Computed values

Within DFT (r2SCAN), CdCaS2 (No. 123) is found to have a density of 4.14 g/cm³, an energy above competing phases of 65 meV/atom and a cohesive energy of 3.84 eV/atom. BeScC (No. 194) was studied in DFT (PBE), where its density equals 3.59 g/cm³, its energy above competing phases equals -86 meV/atom, its cohesive energy equals 5.69 eV/atom and its states at Fermi level equals 0.38 per eV per atom. Within r2SCAN+U, Mn3K2F12 (No. 166) is found to have a density of 3.12 g/cm³ and an energy above competing phases of 33 meV/atom. Within DFT (PBE), Gd2RbF7 (No. 12) is found to have a density of 4.79 g/cm³, an energy above competing phases of 3 meV/atom and a cohesive energy of 5.45 eV/atom. Within DFT (r2SCAN), Bi2Ba3O7 (No. 139) is found to have a density of 7.37 g/cm³, a cohesive energy of 4.67 eV/atom and a states at Fermi level of 0.15 per eV per atom. FeNa2O3 (No. 2) was studied in DFT (r2SCAN), where its density equals 3.85 g/cm³, its energy above competing phases equals 4 meV/atom and its cohesive energy equals 4.23 eV/atom. Mn2Ni3Pt3 (R-3m) was studied in DFT (r2SCAN), where its density equals 13.58 g/cm³, its energy above competing phases equals 47 meV/atom, its cohesive energy equals 5.06 eV/atom and its states at Fermi level equals 0.43 per eV per atom. Co4MnTiSi2 (No. 123) was studied in DFT (PBE), where its density equals 7.11 g/cm³, its energy above competing phases equals 7 meV/atom, its cohesive energy equals 5.34 eV/atom and its states at Fermi level equals 0.28 per eV per atom.